| Crystal | Space group | Method | Result |
|---|---|---|---|
| Al2BiSb | R-3m, #166 | r²SCAN+rVV10 | calculated energy band gap 0.00 eV |
| Sc2HfSi | P42/n | DFT-r2SCAN | E_f -0.51 eV per atom |